r²SCAN predicts that interstitial Na (Na_i) in AlTaO4 [C2/m, no. 12] has a volume that one added Na atom takes up of 2.4 Å³ and a change of the cell's net moment with one Na atom added of 0.00 μB.
r²SCAN gives interstitial Na (Na_i) in anti-bixbyite Zn3N2 a volume that one added Na atom takes up of 21.6 Å³ and a change of the cell's net moment with one Na atom added of 0.00 μB.
SCAN predicts that interstitial Na (Na_i) in Sc2O3 [R-3c, no. 167] has a volume that one added Na atom takes up of 10.2 Å³ and a change of the cell's net moment with one Na atom added of 0.99 μB.
r²SCAN predicts that interstitial Na (Na_i) in MnCuAs [Pnma, no. 62] has a volume that one added Na atom takes up of 29.6 Å³ and a change of the cell's net moment with one Na atom added of 0.45 μB.